| Formula | Space group | Case | Functional | Remark | Result |
|---|---|---|---|---|---|
| NiAuAgIn2 | P3m1, trigonal | neutral Ag_In (next to 3 Ag, 3 Au, 3 In and 2 Ni), 30-atom host supercell, chemical potentials taken from the elemental phases | r2SCAN | doubtful | defect formation energy 0.57 eV |
| Hf3CuZn8 | Cm, monoclinic | neutral V_Zn (site 2 of 4), 36-atom host supercell, chemical potentials taken from the elemental phases | PBEsol | - | defect formation energy 1.74 eV |
| VSnO4 | I41md, tetragonal | (1 1 0) face, 9.2 Å thick layer | r2SCAN | - | mean distance to the nearest neighbour 1.886 Å; distance between the film's outermost nuclei 8.834 Å; shortest distance between two atoms 1.736 Å |
| Mg3Zr4 | P63/m, hexagonal | Sn_Mg, 1-in-12 replacement | TM | doubtful: it includes the strain energy of another functional's geometry | substitution energy -1.38 eV |
| Ba3MnGe2O8 | P-3m1, trigonal | - | PBEsol | - | largest spin moment on one atom 4.080 μB |
| BaIr2As2 | I4/mmm, tetragonal | (1 0 0) face, 6.1 Å thick layer | PBEsol | doubtful | work function 3.96 eV |
| Rh3S8 | R-3 | Se substituting for S (4-fold site), 1 in 24 | LDA | doubtful: it includes the strain energy of another functional's geometry | substitution energy 0.44 eV |
| BaIn4Ge2 | P42/mnm | Si substituting for Ge, 1 in 8 | PBEsol | - | density of states within about 0.4 eV of the Fermi level 0.465 states/eV per atom |